A neutral Si interstitial in alpha-ZrSi in Pnma (32-atom cell, Si-rich) was studied in DFT-PBE (remark: doubtful: it includes the strain energy of another functional's geometry), where its ΔE_f equals 4.65 eV.
A Vac_O× center in rhombohedral MgZnO₂ (magnesium zinc oxide) in No. 166 (28-atom supercell, referenced to the pure elements) was studied in DFT (LDA), where its ΔE_f equals 5.77 eV.